First-principles data

DFT (LDA) gives Ca2AsI (P3m1, #156) a theoretical E_gap of 1.9 eV.

DFT-HSE06 predicts that Li7Pt (Fm-3m, #225) (remark: doubtful: it includes the strain energy of another functional's geometry) has an E_form of -0.2 eV/atom.